First-principles data

Crystal & Symmetry & Case & Functional & Remark & Result \\
\hline
B2PSb & R3m & (11-20) surface, 3.5 Å film & TM & doubtful: it includes the strain energy of another functional's geometry & surface formation energy 0.98 J/m2 \\
MnPd2Ga & P4/mmm & neutral Pd-on-Ga antisite, 32-atom cell & DFT-r2SCAN & - & density of states N(E) averaged over approximately E$_{F}$ ± 0.4 eV 0.353 states/eV per atom; spin polarisation in the vicinity of the Fermi level -31.17 %; total spin moment per cell 36.56 Bohr magnetons; largest local magnetic moment (spin contribution) 4.138 Bohr magnetons \\
Al3 Ni1 Ta2 & R$\bar{3}$m, no. 166 & - & DFT-r2SCAN & - & density of states N(E) averaged over approximately E$_{F}$ ± 0.4 eV 0.517 states/eV per atom \\
RbTlIn2Cl4 & P2/m & - & optB88-vdW & - & volume per atom 33.8 Å³/atom \\
Al3 Co2(101) & I4/mmm, no. 139 & 8.6 Å thick layer & DFT-r2SCAN & doubtful & surface formation energy 2.46 J/m2 \\
rock-salt GaTe & Fm$\bar{3}$m, no. 225 & $\mathrm{Cd_{Ga}}$, substituted fraction x = 1/16 & DFT-PBEsol & - & substitution energy E$_{sub}$ -0.10 eV \\
HgZn4Se2S2Te & Pm & - & Stillinger-Weber (force field) & - & VRH shear modulus G 27.47 GPa; isotropic Young's modulus in the Voigt–Reuss–Hill (VRH) scheme 74.19 GPa; highest Γ-point phonon frequency of the simulation cell 429.0 cm-1; ΔH$_{mix}$ relative to HgZn$_{4}$Se$_{4}$Te (R3m) and HgZn$_{4}$S$_{4}$Te (R3m) 5.938 meV/atom; Voigt-Reuss-Hill Poisson ratio ν$_{VRH}$ 0.351; polycrystalline P-wave velocity 4.574 km s⁻¹ \\
Cu3AgAl3 & P1 & - & DFT-PBEsol & - & polycrystalline P-wave velocity 5.206 km s⁻¹; polycrystalline transverse sound velocity 2.527 km s⁻¹; Debye temperature Θ$_{D}$ from the average sound velocity 354.0 K \\